DFT (r2SCAN) run on fluorite CaF₂, lanthanum dopant on a calcium site (La_Ca), charge state +1 finished: q_Bader(F) averaged over 8 atoms 2.4 Å from the defect center = -0.83 e, q_Bader(Ca) averaged over 7 atoms 3.9 Å from the defect center = 1.69 e
r²SCAN on r²SCAN+rVV10 geometries run on bare NiAl (110) substrate, F atom (bonded to 2 Al of the surface; one of 2 alike) of reacted F2 (split into 2 × F (on Al)), adsorbed at an areal density of 1.08/nm² (remark: other products may be lower) finished: ground-state partial charge on F from Bader analysis = -0.93 e, final-state Bader charge of F, including the core-hole charge = -0.16 e, adsorbate's uptake of Bader electrons in response to core ionisation (overstates the charge transfer) = 0.25
DFT (r2SCAN) run on monoclinic ordered Hf₀.₅Zr₀.₅O₂ (Pc), hydrogen–fluorine defect pair (Hᵢ–F_O), polar orthorhombic phase, Hf and Zr in alternate (001) planes, charge -2, on the O site with 2 Zr at 2.04 to 2.16 Å and 1 Hf at 2.13 Å, atom: F with 1 Hf at 2.18 Å, 2 Zr at 2.24 to 2.33 Å and 5 O at 2.52 to 2.72 Å, part of the defect finished: ground-state q_Bader(F) = -0.82 e
r²SCAN on r²SCAN+rVV10 geometries run on dimerized (100) surface of Si₀.₅Ge₀.₅ with (2×1) periodicity and one hydrogen atom adsorbed on each dimer atom, F atom (bonded to Si of the surface) of reacted NF3 (split into F2N (on Ge) and F (on Si)), adsorbed at an areal density of 0.82/nm² (remark: one random arrangement of the alloy; other products may be lower) finished: ground-state partial charge on F from Bader analysis = -0.86 e, final-state Bader charge of F, including the core-hole charge = -0.06 e, adsorbate's uptake of Bader electrons in response to core ionisation (overstates the charge transfer) = 0.19